{"formula": "β-Si3N4(0001) with OH and NH coverages of 6.0 and 6.0 nm⁻²", "case": "etch step (*N)SiF3 + HF(g) + NH3(g) → *NH + NH3(g) + SiF4(g) (HF breaking the last Si-N back bond, with NH3 as the proton's relay; once the site has reacted with 2 HF), 1.50 nm² cell", "xc": "RPBE//r2SCAN+rVV10", "remark": "r2SCAN+rVV10 missed its lab check on barriers; a lower adsorbed state, with the proton already passed, may exist; a proton is already shared or passed in the adsorbed state; the surface is metastable, as it has a lower form", "E_act (adsorbed reactants → TS) [eV]": 1.57}
{"formula": "Si(111), with one CH3 on each top Si atom", "case": "etch step (*Si)3Si(CH3) + HF(g) → (*Si)2SiF(CH3) + *SiH (HF breaking the Si-Si back bond), 1.15 nm² cell", "xc": "HSE06-D3(BJ)//r2SCAN+rVV10 with a ωB97M-V cluster correction", "remark": "r2SCAN+rVV10 missed its lab check on barriers; a lower path may exist", "E_act (adsorbed reactants → TS) [eV]": 2.47, "transition-state energy relative to the separated reactants [eV]": 2.35, "reverse activation energy [eV]": 2.27}
{"formula": "non-crystalline SiO2 with 4.1 surface OH groups per square nanometer", "case": "reaction HexSH → C6H13S* + H* (by S-H scission, opening one of the surface's Si-O bonds; HexSH = hexanethiol), 1.45 nm² cell", "xc": "optB88-vdW//r2SCAN+rVV10", "remark": "r2SCAN+rVV10 missed its lab check on barriers; a lower path may exist; one patch of a glass that a learned potential made; the saddle covers only part of the step; the slab has a lower form", "surface reaction barrier starting from the adsorbed state [eV]": 1.68, "transition-state energy relative to the separated reactants [eV]": 0.38}
{"formula": "clean Ge(001)-2×1 with −1.5% in-plane biaxial strain", "case": "reaction SiH4(g) → SiH3* + H* (dissociative adsorption) at the two atoms of one dimer (bare Ge and bare Ge), 2.48 nm² cell", "xc": "rev-vdW-DF2//r2SCAN+rVV10", "remark": "r2SCAN+rVV10 missed its lab check on barriers", "barrier height referenced to the adsorbed state [eV]": 0.72, "transition-state energy relative to the separated reactants [eV]": 0.44, "reverse activation energy [eV]": 1.54, "overall energy barrier (largest rise from any state to a later one) [eV]": 0.72}
{"formula": "H-covered Si0.5Ge0.5(001)-2×1, coherently strained to Si (−2.0% in-plane strain)", "case": "reaction H* + H* → H2(g) (recombinative desorption) at neighbouring atoms of two dimers in one row (Si-H and Ge-H), 2.36 nm² cell", "xc": "rev-vdW-DF2//r2SCAN+rVV10", "remark": "r2SCAN+rVV10 missed its lab check on barriers; one random arrangement of the alloy", "activation barrier [eV]": 1.67, "Ea,rev (from adsorbed products) [eV]": -0.18, "effective energy barrier including the desorption step (largest climb from any state to any later state) [eV]": 1.93}
{"formula": "non-crystalline Al2O3 with 7.2 surface OH groups per square nanometer", "case": "reaction Hf(NO3)4 → Hf(NO3)3* + NO3*, 1.11 nm² cell", "xc": "ωB97M-V//r2SCAN+rVV10", "remark": "r2SCAN+rVV10 missed its lab check on barriers; a lower path may exist; includes a surface proton's move; one patch of a glass that a learned potential made; other bonds change too; the slab has a lower form", "surface reaction barrier starting from the adsorbed state [eV]": 1.78}
{"formula": "pristine amorphous HfO2 surface", "case": "ligand transfer O* + NbF5 → O-NbF4* + F*, which hands F to a top Hf atom (originally bonded to 5 O), 1.19 nm² cell", "xc": "HSE06-D3(BJ)//r2SCAN+rVV10", "remark": "not checked against measurements; a higher saddle may lie on the way; a ligand has nearly transferred in the adsorbed state; one patch of a glass that a learned potential made", "E(TS) − E(adsorbed state) [eV]": 0.33}